Simulation summary

When a free-standing (-111) slab of monoclinic (P21/c) Hf0.5Zr0.5O2 with 8 cation layers (Hf and Zr in alternate planes, in-plane lattice relaxed, with areas as cut, bare) is calculated with LDA on r2SCAN+rVV10 geometries (remark: not checked against measurements), the γ_surf (mean of both faces) is 1.27 J/m2, the relative energy with the bulk monoclinic (P21/c) phase set to zero is 217.3 meV per cation and the absolute vacuum-level difference between the two surfaces is 0.04 eV.
We ran LDA on r2SCAN+rVV10 geometries on a free-standing (-111) slab of monoclinic (P21/c) ZrO2 with 3 cation layers (in-plane lattice relaxed, with areas as cut, bare) (remark: not checked against measurements) and found that its γ_surf (mean of both faces) is 1.19 J/m2, its relative energy with the bulk monoclinic (P21/c) phase set to zero is 549.5 meV per cation and its absolute vacuum-level difference between the two surfaces is 0.00 eV.
When a slab model of the orthorhombic Pca21 HfO2 (100) surface (free-standing, 5 cation layers) (polar axis c, bare) is calculated with r2SCAN+rVV10 (remark: not checked against measurements), the γ_surf (mean of both faces) is 1.97 J/m2, the relative energy with the bulk monoclinic (P21/c) phase set to zero is 666.4 meV per cation, the E_rel of the parent crystal (reference: bulk monoclinic P21/c) is 44.8 meV per cation and the absolute vacuum-level difference between the two surfaces is 0.01 eV.